Simulation summary

Calculations on the ligand transfer F* + Ga(NMe2)3 → NMe2* + GaF(NMe2)2, which hands NMe2 to a top Si atom (originally bonded to 3 O and 1 F) on α-cristobalite SiO2(101) with 4.9 F per nm² (1.63 nm² cell) with r2SCAN+rVV10 yield a zero-point correction to the activation barrier (from the adsorbed state) of -0.03 eV, a zero-point correction to the transition-state energy (relative to the separated reactants) of 0.03 eV, a zero-point correction to the adsorption energy before reaction of 0.06 eV and a zero-point correction to the reaction energy (from the separated reactants to the separated products) of 0.02 eV.
With r2SCAN+rVV10, we obtain for the etch step (*Si)SiF3 + HF(g) + HF(g) → *SiH + HF(g) + SiF4(g) (HF breaking the last Si-Si back bond, with a second HF as the proton's relay; once the site has reacted with 2 HF) on Si(110) with a monolayer of H (one on each outermost Si atom) (cell area 1.25 nm²) (remark: the relay never takes the proton) a zero-point correction to the activation barrier (from the adsorbed state) of -0.18 eV and a zero-point correction to the transition-state energy (relative to the separated reactants) of -0.04 eV.
With r2SCAN+rVV10, we obtain for the reaction N-H* + N-Ti(NMe2)3* → (N)2Ti(NMe2)2* + HNMe2 (later ligand exchange; following N-H* + Ti(NMe2)4 → N-Ti(NMe2)3* + HNMe2; the grafted Ti is bonded to one NH of the surface) on β-Si3N4(0001) with respective NH2 and NH surface densities of 6.0 and 6.0 nm⁻² (cell area 1.50 nm²) a zero-point correction to the activation barrier of -0.12 eV.
With r2SCAN+rVV10, we obtain for the etch step *AlCl + HCl(g) → *AlCl-Cl + H (on 1 O) (HCl splitting its H-Cl bond) on chlorinated (0001) surface of α-Al2O3 bearing 5.1 terminal chlorine atoms and 5.1 bridging OH groups per square nanometer (cell area 1.37 nm²) a zero-point correction to the activation barrier (from the adsorbed state) of -0.05 eV, a zero-point correction to the transition-state energy (relative to the separated reactants) of 0.00 eV, a zero-point correction to the adsorption energy before reaction of 0.05 eV and a zero-point correction to the reaction energy (from the separated reactants to the product) of 0.14 eV.
Calculations on the reaction OH* + H2S → SH* + H2O (surface group's replacement) on a-InGaZnO4 at a surface coverage of 6.9 OH/nm² (cell area 1.16 nm²) with r2SCAN+rVV10 (remark: one patch of a glass that a learned potential made; other bonds change too; the saddle covers only a later part of the step) yield a zero-point correction to the activation barrier (from an intermediate) of -0.03 eV and a zero-point correction to the transition-state energy (relative to the separated reactants) of 0.17 eV.
With r2SCAN+rVV10, we obtain for the reaction Et* + H* → C2H6 (ligand's removal by adsorbed hydrogen; following C2H6 → Et* + H*) on bare W(110) (1.13 nm² cell) a zero-point correction to the activation barrier of 0.00 eV and a zero-point correction to the reaction energy (to the separated products) of 0.16 eV.
Calculations on the ligand transfer F* + BCl3 → Cl* + BFCl2, which hands Cl to a top Al atom (originally bonded to 3 N and 3 F) on AlN(0001), with three F for every four top Al atoms (1.33 nm² cell) with r2SCAN+rVV10 (remark: the polar slab has an unscreened field) yield a zero-point correction to the activation barrier (from the adsorbed state) of 0.01 eV, a zero-point correction to the transition-state energy (relative to the separated reactants) of 0.06 eV, a zero-point correction to the adsorption energy before reaction of 0.05 eV and a zero-point correction to the reaction energy (from the separated reactants to the separated products) of 0.02 eV.
Calculations on the etch step Br2(g) → Br (on 1 Hf and 1 O) + Br (on 1 Hf) (Br2 breaking its Br-Br bond) on bare amorphous HfO2 surface (1.19 nm² supercell) with r2SCAN+rVV10 (remark: one patch of a glass that a learned potential made) yield a zero-point correction to the activation barrier (from the start of the path) of 0.00 eV, a zero-point correction to the transition-state energy (relative to the separated reactants) of 0.01 eV and a zero-point correction to the reaction energy (from the separated reactants to the product) of 0.02 eV.
Calculations on the ligand transfer F* + CCl4 → Cl* + CFCl3, which hands Cl to a top Sc atom (originally bonded to 5 F) on fivefold site on the (100) surface of ScF3 (1.62 nm² supercell) with r2SCAN+rVV10 (remark: the saddle may be that of another motion) yield a zero-point correction to the activation barrier (from the adsorbed state) of 0.00 eV and a zero-point correction to the transition-state energy (relative to the separated reactants) of 0.02 eV.
Calculations on the etch step CCl4(g) → CCl3 (on 2 Ga) + Cl (on 1 Ga), where the CCl3 is held only through its Cl, with no bond from its C to the surface (CCl4 breaking its C-Cl bond) on adsorbate-free GaN(10-10) (cell area 0.99 nm²) with r2SCAN+rVV10 (remark: a structure isn't fully relaxed) yield a zero-point correction to the activation barrier (from the adsorbed state) of -0.01 eV and a zero-point correction to the transition-state energy (relative to the separated reactants) of 0.01 eV.
With r2SCAN+rVV10, we obtain for the reaction O-H* + Si2Cl6 → O-Si(SiCl3)Cl2* + HCl (first ligand exchange; SiCl3 = trichlorosilyl) on hydroxylated monoclinic ZrO2(-111), with 4.5 bridging OH per nm² (cell area 1.33 nm²) (remark: the saddle covers only part of the step) a zero-point correction to the activation barrier (from the adsorbed state) of -0.09 eV and a zero-point correction to the transition-state energy (relative to the separated reactants) of -0.06 eV.
Calculations on the ligand transfer Cl* + Hhfac → hfac* + HCl, which hands hfac to the added Co atom (originally bonded to 4 Cl) on (10-14) CoCl2 with one additional CoCl2 unit (1.49 nm² supercell) with r2SCAN+rVV10 yield a zero-point correction to the activation barrier (from the adsorbed state) of -0.17 eV, a zero-point correction to the transition-state energy (relative to the separated reactants) of -0.13 eV, a zero-point correction to the adsorption energy before reaction of 0.04 eV and a zero-point correction to the reaction energy (from the separated reactants to the separated products) of -0.12 eV.